1. Ni(cyclo[CCHCHCHCH])(NO) adsorbed on Al-terminated Ni2Al3(10-11): RPBE//rev-vdW-DF2 (remark: the same calculation in rev-vdW-DF2 missed its lab check; some starts fell apart, so it may be short-lived) formation energy (against Ni(s), CH4(g), NH3(g), H2O(g) and H2(g)) 8.11 eV
2. Cd-doped 3C-SiC (F-43m) with 3.12% of the Si sites substituted (1.5×10²¹ cm⁻³), periodically repeated neutral dopants, lattice constants fixed at the undoped r2SCAN values, no SOC: TASK on r2SCAN geometries (remark: not checked against measurements) computed band gap of the undoped host 1.990 eV
3. Mn substituting for Cu at the coincidence interface of Al-terminated θ-CuAl2(001) with Ti(0001), 1.08 nm² of interface per solute atom, supercell with 3:15 surface cells, rotation angle 15°, in-plane strains in Ti of 0.1% and -3.6%: r2SCAN meta-GGA (remark: not checked against measurements; an idealized interface, with no sites tried inside the Ti; the partner has distorted; the host has moments that may be an artifact; the interface was relaxed in a higher electronic state; the conductor would break within itself first; the fracture surfaces are metastable) free-surface segregation energy from a substitutional site in bulk CuAl2 (negative if bound) (solute on the CuAl2 fracture surface) -0.16 eV
4. Mo₃Si in #223, P trapped at a vacancy of Si, relative to the defect-free crystal, P adjacent to 12 Mo, PH₃ as P source and H₂ as by-product, pure Si as reservoir for the removed Si: r2SCAN meta-GGA (remark: not checked against measurements) solution energy (without zero-point energy) 0.60 eV, solution energy (with zero-point energy) 0.41 eV
5. AlSb in #216, recoiling Al atom, 4-fold coordinated by Sb, 144 atoms in the cell, 0 K, knock-on direction ≈3° from [111] and 3° from an outward bond vector, Sb atom 2.7 Å ahead and 0.1 Å off that line, one run with recoil energy 13.1 eV: r2SCAN molecular dynamics number of vacant Al sites left 1, number of vacant Sb sites left 0.00, number of atoms left out of place (interstitial, shifted or on another element's site) 1, number of atoms that took a like atom's site 0.00, final distance of the struck atom from its site 5.2 Å
6. the reaction Ti(N(CH3)2)3(Cp)* → Ti(CH3NCH2)(N(CH3)2)2(Cp)* + H* on Si-terminated C54-TiSi2(111) precovered with 8.8 Cl per nm², 1.82 nm² cell: rev-vdW-DF2 (remark: this method missed its lab check on clean surfaces' barriers; the surface itself rearranges; the layer rearranges into a lower form than its reference; an adsorbed state may be short-lived; counts from the reactant's rearranged layer; may include a further rebuilding of the surface; only an estimate, as no saddle converged) activation barrier from the adsorbed reactant 0.33 eV
7. amorphous In-Ga-Zn oxide (In:Ga:Zn = 1:1:2), Zn atom (bonded to 4 O; 3.75 Å from the defect) at an O vacancy with one H 3.4 Å away (charge -1; as H on metal; the missing O was bonded to 1 Ga and 3 Zn; the metals nearest to the vacant site are Zn at 1.5 Å, Ga at 1.6 Å, Zn at 2.8 Å, Zn at 3.3 Å and Zn at 3.4 Å): r2SCAN meta-GGA (remark: such values missed their lab check; a learned potential made the glass; metals trap two of the electrons, and in HSE06 such forms are almost never as stable as charge +1) quadrupole coupling C_Q of ⁶⁷Zn 20.4 MHz, field-gradient asymmetry η 0.28
8. initially bare (100) surface of ZrN after N→O exchange of 4.8 per nm², reaction N(surface) + H2O(g) + 1/2 H2(g) → O(surface) + NH3(g), lateral cell area of 0.84 nm²: rev-vdW-DF2//r2SCAN+rVV10 (remark: not checked against measurements) mean reaction energy (from zero up to this coverage) -0.27 eV, mean reaction energy (from 2.4 per nm² up to this coverage) -0.21 eV
9. the aqueous cleavage of the In-N bond of InF2(H2O)-NHIn(OH)2(H2O) (a cluster model of InN) by F⁻, 3 further explicit waters, etchant at 1 mol/L, a path on which the metal first binds the new group: r2SCAN-D4/SMD//B3LYP-D4 (remark: this method missed its lab check; the change with temperature is unreliable; the metal has fewer neighbors than in many solids, so may react far more easily than its film; the metal may hold too few waters; ωB97M-V's barriers on metals are below measured ones; forms with a further bridge, which can be much lower, were left out) log10 of the Eyring rate per bond in s⁻¹ (80 °C, 1 mol/L of etchant) 1.8
10. subsurface Cl_i at the Ni-terminated δ-Ni₂Si(100) surface, a, b, c labelled so that b < a < c, 1.9 Cl atoms per square nanometre, most stable site 2.15 to 4.3 Å beneath the surface: RPBE on rescaled rev-vdW-DF2 geometries (remark: the same calculation in rev-vdW-DF2 missed its lab check on pure metals; a whole plane shifted sideways, so it may depend on the slab's size; metastable, as a structure with a displaced host atom lies over 1 eV lower) energy relative to Cl on the surface 7.36 eV
11. amorphous Ga-Zn oxide (Ga:Zn = 1:2), Zn atom (with a share of the trapped electrons; neighbours O at 1.94, 2.00 and 2.21 Å; nearest metal Zn at 2.48 Å; 2.31 Å from the defect) at interstitial H (charge -1; as a hydroxyl; nearest metals Zn at 2.3 Å, Zn at 2.4 Å, Zn at 2.6 Å, Zn at 2.7 Å and Ga at 3.0 Å): r2SCAN ΔSCF (remark: not checked against measurements; a learned potential made the glass; metals trap two of the electrons, and in HSE06 such forms are almost never as stable as charge +1; includes a lasting rearrangement of the glass; without the cell's charged background, about 0.2 eV higher per unit of positive charge) core-level Zn 2p binding-energy shift (relative to its element's mean in the defect-free film) -0.32 eV
12. Ti₅Si₃ in #193, chromium-on-silicon substitution, element-rich limits at μi = μi(pure element) or where a vacancy formation energy reaches zero, other compounds neglected: optB86b-vdW on r2SCAN geometries (remark: not checked against measurements) solution energy (Ti-rich, Cr from bulk Cr) 0.93 eV, solution energy (Si-rich, Cr from bulk Cr) 3.00 eV
13. S substituting for one Ti atom 2.2 Å below the (100) surface of TiN, structural relaxation displaces sulfur from the site: BEEF-vdW on rescaled rev-vdW-DF2 geometries (remark: the same calculation in rev-vdW-DF2 missed its lab check on pure metals; run without spin, though it may be magnetic; metastable, as the impurity lies over 1 eV lower away from the site) substitution energy (S taken from gaseous H2S minus H2, Ti returned to solid Ti) 7.52 eV, segregation energy (from the like site 4.2 Å deep, negative if this site is favored) 0.11 eV
14. α-cristobalite SiO₂(101) at a hydroxyl coverage of 4.9 nm⁻² (one OH per silanol Si), reaction O-H* + O-AlMe(OiPr)* → (O)2Al(OiPr)* + CH4 (later ligand exchange; following O-H* + AlMe2(OiPr) → O-AlMe(OiPr)* + CH4; the grafted Al is bonded to one O and one OH of the surface), periodic cell with a 1.63 nm² cross section: r2SCAN+rVV10 computed gap of the thin slab with its surface states (before the step) 5.28 eV, computed gap of the thin slab with its surface states (at the transition state) 5.75 eV, computed gap of the thin slab with its surface states (after the step, with any gaseous product gone) 5.79 eV
15. monoclinic HfO₂(001)/amorphous SiO₂ stack, Si atom (bonded to 1 F at 1.57 Å and 3 O at 1.61 to 1.67 Å; bonded to the added F; 1.4 Å into the amorphous SiO2 from the interface) at an O vacancy with added 2 F (charge 0; 0.1 Å into the amorphous SiO2 from the interface) in a stack: r2SCAN ΔSCF on HSE06 geometries (remark: atoms' shifts narrowly missed their lab check; one small model of the interface; atoms move off their sites; the frozen core made Si's shifts 12% too large in test molecules) core-level Si 2p binding-energy shift (relative to the mean line inside the amorphous SiO2 without the defect) 0.31 eV
16. beta-Ga₂O₃, selenium-on-oxygen substitution, 3-coordinated O site (2 octahedral Ga neighbours), q = +2, off-center Se, phonon–free-carrier scattering excluded, N_defect = 1×10²⁰ cm⁻³, averaged over directions: r2SCAN + T-matrix and Boltzmann transport (remark: this method missed its lab check on dopants that give free carriers; the defect's scattering is probably a little low; probably a little high, from the phonon mesh) reduction of the lattice thermal conductivity at 300 K 29 %, added thermal resistivity at 300 K 22 m K/kW
17. aqueous-phase deprotonation [Bi(C₂H₃O₂)(H₂O)₆]²⁺ → [Bi(C₂H₃O₂)(OH)(H₂O)₄]⁺ + H⁺ + H₂O, ligand, in any protonation state: acetate: LC-ωPBE-D3(BJ)/SMD//B3LYP-D4 with no outer waters and a literature proton hydration energy (remark: the same calculation in ωB97M-V/SMD missed its lab check; the method's mean absolute error on like measurements is 4.1 log units) pKa at 25 °C 0.7
18. diamond-cubic Ge, boron–sulfur defect pair (B(Ge)–S(Ge)), total spin moment of 0 μB in the +1 charge state and 1 μB in the 0 charge state: DD-r2SCAN (remark: from an extrapolated curve; such barriers missed their lab check, and real ones can be far lower) classical capture barrier from the configuration-coordinate curves (hole capture at charge 0) 0.00 eV
19. a Si dangling bond (backed by three O) near the interface of SiO2 on Si(001) (model 3), 3.6 Å into the amorphous SiO2 from interface 2, total charge 0, reaction: Si• + HCl → Si-Cl + H: r2SCAN meta-GGA (remark: one path at one site in one model; not checked against measurements) reaction energy from separated reactants to separated products -0.43 eV
20. H-terminated Si₀.₅Ge₀.₅(100)-(2×1) with one H per dimer atom, etch step (*Ge)(*Si)(*SiH)GeF + HF(g) → (*Ge)(*Si)GeF2 + *SiH2 (HF breaking the Ge-Si dimer bond), Ge bound before reaction to one F (1.77 Å), two Si (2.40 and 2.46 Å) and another Ge (2.44 Å), of which the 2.46 Å bond breaks, 1.22 nm² in-plane cell: RPBE//r2SCAN+rVV10 (remark: not checked against measurements; one random arrangement of the alloy) adsorption energy before reaction (negative if bound) -0.19 eV, reaction energy (from the separated reactants to the product) -0.27 eV
21. bare monoclinic ZrO2(-111), C atom (bonded to H and 2 C; one of 5 alike) of intact adsorbed aniline, coverage 0.75 per nm²: HSE06 ΔSCF on r2SCAN+rVV10 geometries (remark: not checked against measurements) core-level C 1s binding-energy shift (relative to C bonded to H and 2 C in gaseous aniline, a mean over 5 such atoms) 0.13 eV
22. InGaZnO₄ in #10, tungsten–zinc defect pair (W(In)–Zn(Ga)), Ga and Zn ordered in rows, charge 0, spin 1, on the In site with 6 O at a mean 2.19 Å, about Cs symmetry, nucleus: In with 6 O at 2.14 to 2.24 Å, 3.34 Å from the atom with the most spin, mean of 2 alike: DD-PBE0 on HSE06 geometries (remark: sensitive to the k-mesh) quadrupole coupling eQVzz/h of ¹¹⁵In 154 MHz, net spin on the atom (in its Voronoi cell) 0.017 electrons
23. monoanion [Te(C₄H₃O₆)(OH)₄]⁻ in water solution, octahedral, singlet, ligand bound by 2 alcohol O, protonated at carboxyl O; ligand, in any protonation state: L-tartrate: ωB97M-V/SMD//B3LYP-D4 with no outer waters intrinsic atomic orbital charge on Te 2.77 e, intrinsic atomic orbital charge on the L-tartrate ligand -1.94 e, mean intrinsic atomic orbital charge per hydroxide ligand -0.46 e, intrinsic atomic orbital charge on the most positive H 0.425 e
24. amorphous 4:2:3 indium-gallium-zinc oxide, O atom (bonded to 3 In and 1 Zn; 2.86 Å from the defect) at an O vacancy (charge 0; the missing O was bonded to 1 In, 1 Ga and 1 Zn; nearest metals Ga at 1.7 Å, Zn at 1.9 Å, In at 2.4 Å, Zn at 3.0 Å and Zn at 3.5 Å): r2SCAN meta-GGA (remark: not checked against measurements; a learned potential made the glass; with the core hole its sign may differ) initial-state O 1s binding-energy shift (relative to its element's mean in the defect-free film) 0.48 eV, initial-state O 1s binding-energy shift (relative to the same atom without the defect) 0.06 eV
25. perovskite SrZrO3 with 1 Sc for Zr and 1 interstitial H in 8 formula units, lowest arrangement found, stress-free, space group P1, pseudocubic axes a ≤ b ≤ c: DFT (PBEsol) (remark: the same calculation in PBEsol on the r2SCAN+rVV10 structure missed its lab check) optical permittivity along a 4.63, optical permittivity along b 4.62, optical permittivity along c 4.54
26. 4H-SiC in P63mc, Pt on Si's site, 4H polytype, charge 0, spin 1, on the hexagonal site of Si, about Cs symmetry, nucleus: C with 4 Si at 1.88 to 1.89 Å, 4.76 Å from the atom with the most spin, mean of 4 alike: HSE06 hybrid DFT (remark: the ground state is unsure) isotropic ¹³C hyperfine coupling a 6.98 MHz, axial ¹³C hyperfine coupling b (A∥ = a + 2b) 1.11 MHz, net spin on the atom (in its Voronoi cell) 0.020 electrons, net s spin on the atom (in its PAW sphere) 0.003 electrons, net p spin on the atom (in its PAW sphere) 0.011 electrons
27. hydroxylated rutile SnO₂(110) with 4.7 on-top OH and 4.7 bridging OH per square nanometre, reaction O-H* + ZnMe2 → O-ZnMe* + CH4 (first ligand exchange), 1.29 nm² slab cell: transition-state theory on RPBE//r2SCAN+rVV10 (remark: r2SCAN+rVV10 missed its lab check on barriers; sensitive to the slab's thickness) log10 of the rate of crossing the barrier in s⁻¹ (from the gas at 1 Torr, per free site, 100 °C) -9.7, log10 of the rate of crossing the barrier in s⁻¹ (from the gas at 1 Torr, per free site, 200 °C) -7.4, log10 of the rate of crossing the barrier in s⁻¹ (from the gas at 1 Torr, per free site, 300 °C) -5.9, log10 of the rate of crossing the barrier in s⁻¹ (from the gas at 1 Torr, per free site, 400 °C) -4.8
28. amorphous Ga-Zn oxide (Ga:Zn = 1:5), O atom (bonded to 1 Ga and 3 Zn; 2.77 Å from the defect) at interstitial H (charge +1; as a hydroxyl; nearest metals Zn at 2.3 Å, Zn at 2.3 Å, Zn at 2.4 Å, Zn at 2.6 Å and Zn at 2.9 Å): r2SCAN meta-GGA (remark: such values missed their lab check; a learned potential made the glass) quadrupole coupling C_Q of ¹⁷O -3.19 MHz, field-gradient asymmetry η 0.23
29. bare Ta(110), ordered monolayer of the phosphonic acid C11H23O3P (R-PO(OH)2 → RPO3H* + ½ H2, R = undec-10-enyl): optB88-vdW on rev-vdW-DF2 geometries (remark: this kind of calculation missed its lab check) packing density with the lowest energy per molecule (out of 3.72, 4.35 and 5.21) 3.72 molecules/nm²
30. As dangling bond (backed by one Al, one Ga and one In) with added S near the interface of Al₂O₃ on As-terminated In₀.₅Ga₀.₅As(001), 0.8 Å into In₀.₅Ga₀.₅As from its As-terminated (001) underside, which forms interface 2 with Al₂O₃: HSE06 hybrid DFT (remark: one site in one model; the passivant also bonds to other atoms) net spin moment (charge state +1) 0.00 μB, length of the S atom's shortest bond, to As (charge state +1) 2.277 Å, intrinsic atomic orbital (IAO) charge of the S atom (charge state +1) -0.39 e
31. single Cu adatom at an A step (with a square microfacet) of Zr(0001): transition-state theory on r2SCAN+rVV10 with PBEsol's prefactor (remark: this method missed its lab check on barriers; the slab's magnetism may be an artefact; only a scale, as the barrier is under 3 kT) rate per path of hopping on the terrace (25 °C) 1.1e+11 s⁻¹, rate per path of hopping on the terrace (100 °C) 2e+11 s⁻¹, rate per path of hopping on the terrace (250 °C) 3.7e+11 s⁻¹, rate per path of hopping on the terrace (400 °C) 5.3e+11 s⁻¹
32. NH₃ attack on a SiF₃-OSiH₃ cluster representing SiO₂ with Si–O bond rupture in aqueous medium, 3 additional explicit H₂O, etchant at 1 mol L⁻¹, associative reaction path: DLPNO-CCSD(T)/CBS//B3LYP-D4 plus ωB97M-V/SMD solvation (remark: this method missed its lab check; the change with temperature is unreliable; another of the molecules may react from a side branch more easily) log10 of the Eyring rate per bond in s⁻¹ (80 °C, 1 mol/L of etchant) 5.0